{"formula": "LaNiSn2", "sg": "Cmcm", "xc": "r2SCAN meta-GGA", "density [g/cm³]": 7.66, "energy above competing phases [meV/atom]": -26, "cohesive energy [eV/atom]": 4.45, "states at Fermi level [per eV per atom]": 0.47}
{"formula": "CeThSi4", "sg": "I-4m2", "xc": "r2SCAN meta-GGA", "density [g/cm³]": 6.56, "energy above competing phases [meV/atom]": 11, "cohesive energy [eV/atom]": 5.40, "states at Fermi level [per eV per atom]": 0.84}